[PET-OMat-S (machine-learned potential)] Mn2FeB2 (Cmmm) (remark: without LO-TO splitting): highest zone-center phonon = 819 cm-1